Simulation summary

Compound, Functional, Remark, Harmonic free energy of adsorption at 10 Pa (200 °C) [eV], Harmonic free energy of adsorption at 10 Pa (300 °C) [eV], Harmonic free energy of adsorption at 10 Pa (400 °C) [eV]
Mo(111) with adsorbed CH3C(CH3)NH, RPBE//rev-vdW-DF2, the same calculation in rev-vdW-DF2 missed its lab check on binding energies, 0.49, 0.77, 1.05